Computed values

crystal & case & method & remark & dissociation energy (T = 0 K) [eV] \\
\hline
dissociation of gaseous CoCl₂(NH₂)⁻ into CoCl₂⁻ and NH₂ & - & ωB97M-V//ωB97X-D3(BJ) & not checked against measurements & 2.33 \\
the gas-phase dissociation HtBu-amd⁺ → tBu-amd⁺ (rearranged) + H & parent molecule: N,N'-di-tert-butylacetamidine & ωB97M-V//ωB97X-D3(BJ) & not checked against measurements & 1.97 \\
gas-phase dissociation ZnH(tBu)⁺ → Zn(tBu) + H⁺ & - & ωB97M-V//ωB97X-D3(BJ) & not checked against measurements & 8.69 \\
gas-phase dissociation TiCl(OMe)⁻ → Ti(OMe) + Cl⁻ & - & ωB97M-V//ωB97X-D3(BJ) & not checked against measurements; a ground state's spin is unsure & 2.64 \\
gas-phase dissociation Si(NMe2)2(OEt)⁺ → Si(NMe2)2 + OEt⁺ (rearranged) & - & ωB97M-V//ωB97X-D3(BJ) & not checked against measurements & 3.90 \\
SnF₂⁺ + Br dissociation pathway of isolated SnF₂Br⁺ & - & ωB97M-V//ωB97X-D3(BJ) & not checked against measurements & 2.75 \\
reaction CF₂Cl⁺(g) → CFCl(g) + F⁺(g) & - & ωB97M-V//ωB97X-D3(BJ) & not checked against measurements & 12.96 \\
loss of OH⁺ from gaseous NiF(OH)⁺ to leave neutral NiF & - & ωB97M-V//ωB97X-D3(BJ) & not checked against measurements & 5.95 \\
SnHBr⁻ formation by gas-phase elimination of atomic H from SnH₂Br⁻ & - & ωB97M-V//ωB97X-D3(BJ) & not checked against measurements & 2.73 \\
gas-phase dissociation Sn(OH)(dmamp)⁻ (rearranged) → Sn(OH)⁻ + dmamp & dmamp: 1-dimethylamino-2-methyl-2-propoxo & ωB97M-V//ωB97X-D3(BJ) & not checked against measurements & 3.43 \\
gas-phase dissociation Me2NNH2⁺ → (CH3)2NNH⁺ + H & parent molecule: 1,1-dimethylhydrazine & ωB97M-V//ωB97X-D3(BJ) & not checked against measurements & 2.71 \\
gas-phase dissociation SnH2(tBu)⁺ → SnH(tBu)⁺ + H & - & ωB97M-V//ωB97X-D3(BJ) & not checked against measurements & 2.62 \\